Calculated properties

Cs4Bi2O5 (space group P-1) by r2SCAN+rVV10 -> E_f -1.51 eV per atom
Hf2TiNbC4 (space group P2/m) by DFT-r2SCAN -> E_f -0.95 eV per atom
GeSi7 (space group I-42m) by DFT-r2SCAN -> E_f 0.00 eV per atom
Ba5Sc2Ti2O11F2 (space group I4/mmm) by DFT-r2SCAN -> E_f -3.54 eV per atom
CuNi2SnTe2 (space group P6_3/mmc) by DFT-r2SCAN -> E_f -0.11 eV per atom
Pd4Pt4Sn (space group I4/mmm) by DFT-r2SCAN -> E_f -0.20 eV per atom
V9Hg2B16 (space group P-6m2) by DFT-r2SCAN -> E_f -0.68 eV per atom
K3Nb3O6(BO3)2 (space group Pmc2_1) by DFT-r2SCAN -> E_f -2.75 eV per atom
K3LiSi4 (space group Pnma) by DFT-r2SCAN -> E_f -0.16 eV per atom
Ni8CrNb15O48 (space group P1) by r2SCANh -> E_f -2.57 eV per atom
alpha-ThC2 (space group C2/c) by DFT-r2SCAN -> E_f -0.39 eV per atom; vs experimental value: formation enthalpy -122.2 kJ/mol, or -0.4222 eV/atom (monoclinic, 298 K)
Sr3Y8CrF32 (space group P1) by r2SCAN0 -> E_f -4.40 eV per atom
Hf2Ru (space group P-3m1) by DFT-PBEsol -> E_f -0.32 eV per atom
Sr2Al2Ge3 (space group C2/m) by DFT-r2SCAN -> E_f -0.53 eV per atom
Ca2Dy15I16Cl31 (space group P1) by optB86b-vdW -> E_f -2.08 eV per atom
SnGe2S3 (space group Pmn2_1) by r2SCAN+rVV10 -> E_f -0.35 eV per atom
KTh2Te3 (space group P-3m1) by DFT-r2SCAN -> E_f -1.38 eV per atom
pyrochlore Mn2Sc2O7 by DFT-r2SCAN -> E_f -2.87 eV per atom
Ti2SnO6 (space group P-31m) by DFT-PBEsol -> E_f -2.62 eV per atom
Ba2NiF6 (space group P-3m1) by r2SCAN+U+rVV10 -> E_f -3.61 eV per atom
CaInN (space group P4/nmm) by DFT-r2SCAN -> E_f -0.69 eV per atom
Na2Si(PO4)2 (space group P-3) by DFT-r2SCAN -> E_f -2.52 eV per atom
TlAsO4 (space group Cmcm) by r2SCAN+rVV10 -> E_f -1.16 eV per atom
Ni6Ir15Pt4Ga2 (space group C2/m) by DFT-r2SCAN -> E_f -0.07 eV per atom